In5Te6 (space group C2/m, monoclinic), V_Te[0] (site 2 of 2), In-rich limit, 33-atom supercell | r²SCAN | defect formation energy: 0.86 eV
Cd4Hg3Te7 (space group Imm2, orthorhombic), Te_Hg[0] (site 2 of 3), 28-atom supercell, referenced to the pure elements | MACE-MPA-0+D3(BJ) (machine-learned potential) | defect formation energy: 1.12 eV
Ba5Bi2O2 (space group P4/mmm, tetragonal), V_Ba[0] (14-fold site), 36-atom supercell, referenced to the pure elements | HSE (remark: doubtful: it includes the strain energy of another functional's geometry) | defect formation energy: 4.74 eV
IrRh4Al5 (space group P4/mmm), neutral Al vacancy (site 2 of 3), 40-atom cell, from the pure elements | LDA (remark: doubtful: it includes the strain energy of another functional's geometry) | defect formation energy: 2.71 eV
YSc6InN8 (space group R3m, rhombohedral), V_Sc[0] (site 5 of 6), 48-atom supercell, referenced to the pure elements | MACE-MPA-0 (machine-learned potential) | defect formation energy: 7.33 eV
ScHf3N2 (space group P-3m1, trigonal), O_i[0], 36-atom supercell, referenced to the pure elements | MACE-MPA-0 (machine-learned potential) | defect formation energy: -4.92 eV
Ti3InS6 (space group R-3, rhombohedral), Ti_i[0], 40-atom supercell, referenced to the pure elements | HSE (remark: doubtful: it includes the strain energy of another functional's geometry) | defect formation energy: -0.59 eV
Ta2W2S7Te (space group P1), neutral Ta vacancy (6-fold site), 24-atom cell, from the pure elements | rVV10 (remark: doubtful: it relaxed to a cell whose proportions differ from the given one's by over 8%) | defect formation energy: 5.49 eV
TlGeVCl6 (space group P312), neutral O interstitial, 27-atom cell, from the pure elements | GGA-PBEsol | defect formation energy: -0.21 eV
Ag5Al (space group Pmmn, orthorhombic), V_Ag[0] (site 2 of 3), Al-rich limit, 24-atom supercell | AM05 (remark: doubtful: it includes the strain energy of another functional's geometry) | defect formation energy: 1.00 eV
La2MoO6 (space group P21/c, monoclinic), He_i[0], 36-atom supercell, referenced to the pure elements | GGA-PBEsol | defect formation energy: 0.32 eV
CsCdCl2Br (space group P4/mmm, tetragonal), V_Br[0], 40-atom supercell, referenced to the pure elements | r²SCAN (remark: doubtful) | defect formation energy: 2.87 eV